First-principles data

[rev-vdW-DF2] CHCCHCC(ads) on (Al,Co)-terminated CoAl(110) with I preadsorbed at 3.3 nm⁻², supercell area of 0.91 nm²: shortest C–Co bond length between adsorbate and surface = 1.84 Å, shortest C–Al bond length between adsorbate and surface = 2.14 Å, maximum C-C bond length within the adsorbate = 1.44 Å, intra-adsorbate C–H bond length = 1.10 Å